When an In atom (bonded to 5 O at 2.04 to 2.38 Å) in reduced-density amorphous InGaZnO4 (ρ = 5.24 g cm⁻³) (defect-free, melt-quenched sample 8) is calculated with r2SCAN with semicore states (remark: such values missed their lab check, which had only other elements; a learned potential made the glass), the ¹¹⁵In NQCC (C_Q) is -174 MHz.